Computed values

HSE06 ΔSCF on r²SCAN+rVV10 geometries run on amorphous SiO2 with 2.1 OSiMe3 and 2.1 OH per nm², B atom (in BCl2; bonded to 2 Cl, and to C of the surface) of reacted BCl3 (split into CH3BCl2 (with CH3 from the slab, with no bond to the surface) and Cl (on Si)), coverage 0.69 per nm² (remark: not checked against measurements; one small patch, and a learned potential made the glass; the surface is metastable, as it has a lower form; other products may be lower) finished: B 1s core-level shift with respect to B bound to 3 Cl atoms in gaseous BCl3 = -2.51 eV